First-principles data

1. YLaSe3 [Pnma], (101) face, outermost layer La (out of LaSe2), subsurface 2 Se (out of LaSe2) and Se: r2SCAN+rVV10 displacement of surface lanthanum atoms away from the middle of the slab -0.49 Å
2. ScAg2In [Fm-3m], (100) surface, ending in half a plane of Ag over ScIn: r²SCAN displacement of surface silver atoms away from the middle of the slab -0.18 Å
3. BiCuMgS3 [P21/m], (001) surface, ending in S over S and Mg: r²SCAN displacement of surface sulfur atoms away from the middle of the slab 0.13 Å
4. rutile ZnF2, (100) face, outermost layer F, subsurface Zn: r²SCAN displacement of surface fluorine atoms away from the middle of the slab 0.08 Å
5. SrCrP2O7 [P21/c], (011) surface, ending in Sr over half a plane of O, Cr and O: r2SCAN+U displacement of surface strontium atoms away from the middle of the slab -0.55 Å
6. CaMgAsO4F [C2/c], (100) face, outermost layer O, subsurface O and CaMgAsF: r²SCAN displacement of surface oxygen atoms away from the middle of the slab -0.07 Å
7. Sr3RhTi2O9 [P-3m1], (10-10) surface, ending in half a plane of O over SrTiO, 2 O and SrRhO: r²SCAN displacement of surface oxygen atoms away from the middle of the slab 0.32 Å
8. K(NH3)2NH2 [C2221], (100) surface, ending in 2 H over 2 H, N, 2 H, 2 N, 2 H and 2 K: r2SCAN+rVV10 displacement of surface hydrogen atoms away from the middle of the slab -0.06 Å